DFT results

r²SCAN gives interstitial B at the coincidence interface of RuAl(110) with Ti-terminated TiN(111) (1 solute per 1.64 nm², 13:21 surface unit cell match, twist angle 11.3°, TiN strain 1.7% and -1.2%) (remark: not checked against measurements; an idealized interface, with no sites tried inside the TiN) a lowest segregation energy relative to an interstitial site in bulk RuAl (negative = favored) of -1.05 eV.
r²SCAN gives interstitial O at the Σ5 (210)[001] symmetric tilt grain boundary in CsCl-type RuAl (one solute atom per 1.19 nm²) (remark: not checked against measurements) a lowest segregation energy relative to an interstitial site in bulk RuAl (negative = favored) of -0.73 eV.